Si at the Σ11 (113)[1-10] symmetric tilt grain boundary in fcc Ir, substituting on the most compressed Ir site, one solute atom per 0.86 nm²
functional: r2SCAN meta-GGA
remark: this method missed its lab check
energy change on moving the solute from a substitutional site in bulk Ir to the segregation site: -0.03 eV